DFT results

formula, space group, method, result
ScNiRhIn, "F-43m, #216", r2SCAN, "electrons per atom (filled shells, Sc 3d) 1.8; band centre from the Fermi level (filled shells, Sc 3d) -2.51 eV; electrons per atom (filled shells, Ni 3d) 8.9; band centre from the Fermi level (filled shells, Ni 3d) -2.04 eV; electrons per atom (filled shells, Rh 4d) 8.5; band centre from the Fermi level (filled shells, Rh 4d) -2.66 eV"
BaPdGe3, "I4mm, #107", r2SCAN, unscreened plasma energy of free electrons 5.00 eV; least unscreened plasma energy over polarisations 3.89 eV; lowest plasmon 12.72 eV; sunlight absorbed by an opaque piece 42 %; daylight through a 10 nm film 27 %; width of hyperbolic range 0.00 eV
δ-CsSnI3, -, r2SCAN+rVV10, elastic constant (C11) 21.6 GPa; elastic constant (C12) 12.8 GPa; elastic constant (C13) 11.9 GPa; elastic constant (C22) 24.9 GPa; elastic constant (C23) 11.3 GPa; elastic constant (C33) 27.1 GPa
V12WGe3, Pmmm, r2SCAN, states at the Fermi level per eV per atom of its element (V 3d) 1.16; states at the Fermi level per eV per atom of its element (W 5d) 0.25; states at the Fermi level per eV per atom of its element (Ge 4s) 0.017; states at the Fermi level per eV per atom of its element (Ge 4p) 0.11
AgAu4In, "C2/m, #12", r2SCAN, reflectance (450 nm) 58 %; reflectance (550 nm) 72 %; reflectance (633 nm) 80 %; reflectance (650 nm) 81 %
TlYCrBr6, C2, r2SCAN+U+rVV10, electron effective mass 5.30 m_e
SrCoZn, "Imma, #74", r2SCAN, permittivity at 633 nm (ε1) -2.8; permittivity at 633 nm (ε2) 18
Y6GaP2Se3, "C2/m, #12", r2SCAN, permittivity at 633 nm (ε1) 2.0; permittivity at 633 nm (ε2) 6.1
Sc5Mg4Zr, "P4/mmm, #123", r2SCAN, largest spin moment within a sphere 0.23 μB
TiV2Ir, "P42/mmc, #131", r2SCAN, states at Fermi level with spin-orbit coupling 0.64 per eV per atom; cohesive energy with spin-orbit coupling 5.65 eV/atom
DySCl, "P21/c, #14", r2SCAN, elastic constant (C46) -2.1 GPa
Ta6IrSn, "Pm-3, #200", r2SCAN, mean Bader charge (Ta) 0.53 e; mean Bader charge (Ir) -2.22 e; mean Bader charge (Sn) -0.95 e
Sr2AcAlO5, I4/mcm, r2SCAN, mean Bader basin volume (Sr) 15.4 Å³; mean Bader basin volume (Al) 3.4 Å³; mean Bader basin volume (Ac) 21.4 Å³; mean Bader basin volume (O) 14.8 Å³
Hf2PdZn6, "P-3m1, #164", r2SCAN, unscreened plasma energy of free electrons 3.71 eV; least unscreened plasma energy over polarisations 3.35 eV; lowest plasmon 13.88 eV; plasmonic quality −ε1/ε2 at 633 nm 0.39; sunlight absorbed by an opaque piece 36 %; daylight through a 10 nm film 30 %
Sr7La, "Fm-3m, #225", r2SCAN, "electrons per atom (filled shells, La 5d) 2.8; band centre from the Fermi level (filled shells, La 5d) -0.55 eV; electrons per atom (filled shells, La 4f) 0.025"
Zr5Bi3P, "P63/mcm, #193", r2SCAN, interband ε2 (3 eV) 12; interband ε2 (5 eV) 12
Li3Pu2ZrS6, "C2/m, #12", HSE06, calculated gap of one spin 3.19 eV
ScHfRhCu, F-43m, r2SCAN, formation energy -0.58 eV/atom
NbV2Al4, "I4/mmm, #139", r2SCAN, states at the Fermi level 0.53 per eV per atom
Ni8ZnGe2, "Immm, #71", r2SCAN, interband ε2 (3 eV) 8.9; interband ε2 (5 eV) 7.0
MgH2Se2O8, "P21/c, #14", r2SCAN, gap slope with pressure 46.2 meV/GPa; calculated gap slope with log volume -1.37 eV; calculated least direct gap slope with log volume -1.37 eV; hydrostatic bulk modulus 29.6 GPa
CaFe2AsN, "Cmcm, #63", r2SCAN, states at the Fermi level 0.064 per eV per atom
Fe4CoPtSi2, "P-4m2, #115", r2SCAN + spin-orbit coupling, magnetic anisotropy constant -0.86 MJ/m³; magnetic anisotropy energy -0.10 meV per magnetic atom; spin magnetisation 1.37 T
V8W3Al, "R3m, #160", r2SCAN, mean Bader charge (V) 0.21 e; mean Bader charge (W) -0.75 e; mean Bader charge (Al) 0.59 e
Ti2IrPt, "Cmmm, #65", r2SCAN, permittivity at 633 nm (ε1) 4.1; permittivity at 633 nm (ε2) 27
Cs3Ca2I2Br5, "I4/mmm, #139", r2SCAN+rVV10 shifted to the HSE06 gap, refractive index at 589 nm (across c) 1.79; refractive index at 589 nm (along c) 1.80
ScGa(BO3)2, "R-3, #148", r2SCAN shifted to the HSE06 gap, onset of direct absorption at 1 per μm 6.71 eV; calculated onset above band gap 0.20 eV; onset of direct absorption at 10 per μm 6.90 eV; direct absorption at 589 nm 0.00 per μm; efficiency of an ideal solar cell 0.5 μm thick by direct absorption 0.0 %
GeVO4, I-4, r2SCAN+U, field gradient Vzz (Ge) 0.063 ×10²¹ V/m²; field gradient's asymmetry (Ge) 0.00; quadrupole coupling size (Ge) 0.298 MHz; highest NQR line (Ge) 0.050 MHz; field gradient Vzz (V) 7.78 ×10²¹ V/m²; field gradient's asymmetry (V) 0.00
Lu2Ir3Si5, Ibam, r2SCAN, mean Bader charge (Lu) 1.76 e; mean Bader charge (Ir) -2.28 e; mean Bader charge (Si) 0.66 e
AcIrBeN, "P4/nmm, #129", r2SCAN, unscreened plasma energy of free electrons 4.92 eV; least unscreened plasma energy over polarisations 0.86 eV; lowest plasmon 12.26 eV; sunlight absorbed by an opaque piece 42 %; daylight through a 10 nm film 42 %; width of hyperbolic range 1.59 eV
CoMnAlO4, "P4122, #91", r2SCAN+U, electron effective mass 1.30 m_e
Li2Sr2Nb4O13, I4/mmm, HSE06, calculated least direct gap 3.52 eV; calculated band gap with spin-orbit coupling 2.91 eV